First-principles data

Calculations on Pb incorporated on the Bi sublattice (Pb$_{Bi}$) in BiCa$_{2}$O$_{6}$V (space group Cmc2$_{1}$, orthorhombic) (at the allowed chemical potentials that minimize its formation energy) with r2SCAN with HSE06 band edges yield a defect formation energy at mid-gap of -0.13 eV.

With r2SCAN with HSE06 band edges, we obtain for substitutional C (C$_{Si}$) in open-framework Si (Si24) (8f (0, 0.03, 0.09), growth conditions giving the lowest defect formation energy) a defect formation energy at mid-gap of 2.17 eV.

Calculations on Mn incorporated on the Ge sublattice (Mn$_{Ge}$) in CdGeN$_{2}$ (space group I$\bar{4}$2d, tetragonal) (atomic chemical potentials pinned by the products of host decomposition) with r2SCAN with HSE06 band edges yield a defect formation energy at mid-gap of 0.87 eV.

Calculations on antisite S on the N sublattice (S$_{N}$) in La$_{5}$NO$_{2}$S$_{4}$ (space group C2/m, monoclinic) (at the allowed chemical potentials that minimize its formation energy) with r2SCAN with HSE06 band edges (remark: further charges may be stable) yield a defect formation energy at mid-gap of -0.11 eV.

Calculations on Al incorporated on the Zn sublattice (Al$_{Zn}$) in LiNbO3-type O$_{3}$TiZn (at the allowed chemical potentials that minimize its formation energy) with r2SCAN with HSE06 band edges (remark: further charges may be stable) yield a defect formation energy at mid-gap of -0.57 eV.

Calculations on Ba on Ag's site in BaAg2O2 (space group I41/amd) (in equilibrium with the phases into which the crystal would decompose) with r2SCAN with HSE06 band edges yield a defect formation energy at mid-gap of 1.69 eV.

With r2SCAN+rVV10 with HSE06 band edges, we obtain for Nb incorporated on the vanadium sublattice (Nb$_{V}$) in α-O$_{5}$V$_{2}$ (at the allowed chemical potentials that minimize its formation energy) (remark: further charges may be stable) a defect formation energy at mid-gap of 0.71 eV.

With r2SCAN with HSE06 band edges, we obtain for interstitial Sc in KScO2 (space group R-3m) (in the growth that favours it most) (remark: further charges may be stable) a defect formation energy at mid-gap of 3.32 eV.

Calculations on vanadium incorporated on the Zr sublattice in B$_{2}$BaO$_{6}$Zr (space group R$\bar{3}$, rhombohedral) (at the allowed chemical potentials that minimize its formation energy) with r2SCAN with HSE06 band edges yield a defect formation energy at mid-gap of 0.76 eV.

With r2SCAN with HSE06 band edges, we obtain for Cl incorporated on the O sublattice (Cl$_{O}$) in Ba$_{3}$In$_{2}$O$_{6}$ (space group I4/mmm, tetragonal) (lattice site 4e (0, 0, 0.3), growth environment where the defect forms most readily) (remark: further charges may be stable) a defect formation energy at mid-gap of 0.50 eV.

Calculations on Sn incorporated on the Sb sublattice (Sn$_{Sb}$) in O$_{14}$P$_{5}$Sb (space group Pnma, orthorhombic) (at the allowed chemical potentials that minimize its formation energy) with r2SCAN with HSE06 band edges yield a defect formation energy at mid-gap of 0.89 eV.

Calculations on a Rb self-interstitial (Rb$_{i}$) in Be$_{2}$O$_{10}$P$_{3}$Rb (space group C2/c, monoclinic) (at the allowed chemical potentials that minimize its formation energy) with r2SCAN with HSE06 band edges (remark: further charges may be stable) yield a defect formation energy at mid-gap of 2.21 eV.

Calculations on F on O's site in Ba3W2O9 (space group R-3c) (site 18e at 0.85 0 0.25, in the growth that favours it most) with r2SCAN with HSE06 band edges (remark: further charges may be stable) yield a defect formation energy at mid-gap of -0.36 eV.